Computed values

DFT (r2SCAN) predicts that Zn3MoO5 [P3] (remark: the magnetic order is undecided) has a maximum on-site magnetic moment of 1.28 μB and a spontaneous magnetization of 0.00 T.
r2SCAN+U gives Cu15Fe3Sc15GaAlTiO38N [P3] a maximum on-site magnetic moment of 3.71 μB, a spontaneous magnetization of 0.00 T and an E(lowest non-FM order) − E(FM) of -340 meV per magnetic atom.
DFT (r2SCAN) predicts that FeGaPo2 [P2/c] has a maximum on-site magnetic moment of 3.23 μB, a spontaneous magnetization of 0.00 T and an E(lowest non-FM order) − E(FM) of -138.7 meV per magnetic atom.
r2SCAN+rVV10 gives MgTiTe [P3m1] a maximum on-site magnetic moment of 1.34 μB, a spontaneous magnetization of 0.01 T and a magnitude of the spin polarisation of the Fermi-level density of states of 8 %.
DFT (r2SCAN) gives Sc46Ta15Al47 [Fm-3m] (remark: the magnetic order is undecided) a maximum on-site magnetic moment of 0.21 μB, a spontaneous magnetization of 0.01 T and a magnitude of the spin polarisation of the Fermi-level density of states of 14 %.
DFT (r2SCAN) predicts that LiLa2Cr3O6(CO3)2 [P-1] (remark: the magnetic order is undecided) has a maximum on-site magnetic moment of 2.38 μB, a spontaneous magnetization of 0.00 T and an E(lowest non-FM order) − E(FM) of -75 meV per magnetic atom.
r2SCAN+U gives CuAuCrO5 [C2/m] a maximum on-site magnetic moment of 0.63 μB, a spontaneous magnetization of 0.00 T and an E(lowest non-FM order) − E(FM) of -52 meV per magnetic atom.
DFT (r2SCAN) predicts that Fe3RuAl4 [I4/mmm] has a maximum on-site magnetic moment of 2.33 μB, a spontaneous magnetization of 0.22 T, a magnitude of the spin polarisation of the Fermi-level density of states of 10 % and an E(lowest non-FM order) − E(FM) of -30 meV per magnetic atom.
r2SCAN+rVV10 gives Cs3RbCr3GeBr6Cl6 [R-3m] a maximum on-site magnetic moment of 3.55 μB, a spontaneous magnetization of 0.25 T and an E(lowest non-FM order) − E(FM) of 53 meV per magnetic atom.
r2SCANh gives CdMn3S4 [P3m1] a maximum on-site magnetic moment of 4.29 μB, a spontaneous magnetization of 0.00 T and an E(lowest non-FM order) − E(FM) of -96 meV per magnetic atom.
r2SCAN+U+rVV10 gives Mg2MnSnO6 [R3] (remark: the magnetic order is undecided) a maximum on-site magnetic moment of 2.63 μB, a spontaneous magnetization of 0.00 T and an E(lowest non-FM order) − E(FM) of 0.0 meV per magnetic atom.
r2SCAN+U gives Y3Al3V2O12 [Ia-3d] (remark: the magnetic order is undecided) a maximum on-site magnetic moment of 1.56 μB, a spontaneous magnetization of 0.21 T and an E(lowest non-FM order) − E(FM) of 0.0 meV per magnetic atom.
DFT (r2SCAN) gives Co8Ni5 [R-3m] a maximum on-site magnetic moment of 2.10 μB, a spontaneous magnetization of 1.56 T, a magnitude of the spin polarisation of the Fermi-level density of states of 54 % and an E(lowest non-FM order) − E(FM) of 40 meV per magnetic atom.
r2SCAN+rVV10 gives Bi4Ni3S9 [C2/m] a maximum on-site magnetic moment of 1.37 μB, a spontaneous magnetization of 0.00 T and an E(lowest non-FM order) − E(FM) of -74 meV per magnetic atom.
DFT (r2SCAN) gives LiNd2RuO6 [P21/c] (remark: 4f moments left out) a maximum on-site magnetic moment of 1.56 μB, a spontaneous magnetization of 0.00 T and an E(lowest non-FM order) − E(FM) of -16 meV per magnetic atom.
DFT (r2SCAN) gives SrNbWO6 [Amm2] (remark: the magnetic order is undecided) a maximum on-site magnetic moment of 0.19 μB, a spontaneous magnetization of 0.04 T, a magnitude of the spin polarisation of the Fermi-level density of states of 38 % and an E(lowest non-FM order) − E(FM) of 0.0 meV per magnetic atom.